We ran DFT (r2SCAN) on an O guest atom in an interstitial hole of the asymmetric 64° (8 $\bar{9}$ 1 12)/(3 2 $\bar{5}$ $\bar{1}$8) grain boundary of A3 (hcp) Ru (site ranked 82 of 159 from the most stable by a learned potential, 0.8 solute atoms per nm²) (remark: not checked against measurements) and found that its segregation energy from its most stable site in bulk Ru (negative if bound) is -1.10 eV.